Simulation summary

ZrVB4 [P6/mmm], Nb substituting for Zr, 1 in 4 | DFT (r2SCAN) | a-axis lattice constant 3.071 angstrom | c lattice constant 6.521 angstrom | ⟨d⟩ from the doped site to its 12 NNs 2.497 angstrom | relative change in volume per atom -1.398 %
intermetallic MgYPd2 [P4/mmm], neutral magnesium vacancy, 32-atom supercell, referenced to the pure elements | DFT (PBEsol) | defect formation enthalpy ΔHf 2.11 eV
Cs2PtF6 [P-3m1], (11-20) surface, 6.2 Å film | PET-MAD-S 1.6 (machine-learned potential) | surface energy σ 0.37 J m⁻²
La4Pd2Ag5 [P2/m], (001) surface, 8.9 Å film | DFT (r2SCAN) | electronic DOS in a window of about ±0.2 eV centered on the Fermi energy 0.745 states/eV per atom
InGaAs2 [R3], neutral As vacancy (site 1 of 4), 32-atom cell | DFT (r2SCAN) | mean radial shift ⟨Δr⟩ of the defect's first neighbours (negative if inward) -0.050 angstrom | maximum host-atom displacement 0.770 angstrom
ordered Cd0.25Hg0.75Te [I-42m] | WC (remark: doubtful: it includes the strain energy of another functional's geometry) | formation enthalpy -0.21 eV atom⁻¹
Zr2PtGe (zirconium platinum germanide), slab cut parallel to the (010) plane, ~8 Å thick, indexed on the ordered crystal's axes, outermost Pt replaced by Ag | DFT (r2SCAN) | electronic DOS in a window of about ±0.2 eV centered on the Fermi energy 0.902 states/eV per atom
RbHS [P21/m], (010) slab, film thickness 5.0 Å | hybrid DFT (HSE06) | calculated minimum direct band gap 4.001 eV
Hf2Ti2SnS10 (hafnium titanium tin sulfide) [C2/m], ultrathin sheet, layer number N = 1 | rVV10 | formation enthalpy -1.23 eV atom⁻¹
Mo6AgSe8 (molybdenum silver selenide) [R-3], neutral silver-on-selenium antisite defect (next to 1 Ag and 3 Mo), simulation box of 30 atoms | DFT (r2SCAN) | electronic DOS in a window of about ±0.4 eV centered on the Fermi energy 0.552 states/eV per atom
ordered Ga0.5Al0.5P [Pmm2], neutral gallium vacancy (site 2 of 2), 48-atom supercell, referenced to the pure elements | hybrid DFT (HSE06) (remark: doubtful) | defect formation enthalpy ΔHf 5.34 eV
intermetallic MgSc3In2, slab cut parallel to the (110) plane, approximately 8 Å thick | vdW-DF3-opt2 | work function 4.14 eV
Ni2CuAl4 [R-3m], (11-20) surface, 8.1 Å film | MACE-MPA-0 (machine-learned potential) | surface energy σ 1.43 J m⁻²
ScZrRuCo [P4mm] | hybrid DFT (HSE06) (remark: doubtful: it includes the strain energy of another functional's geometry) | formation enthalpy -0.67 eV atom⁻¹
spinel CdCr2S4 [Fd-3m], substitutional phosphorus impurity at the sulfur site, doped with 6.25% phosphorus | vdW-DF-cx | net magnetic moment of the simulation cell (spin only) 23 μ_B | maximum local spin moment 2.882 μ_B
Cd2As2O7 [P-1] | MACE-MPA-0 (machine-learned potential) | formation enthalpy -1.40 eV atom⁻¹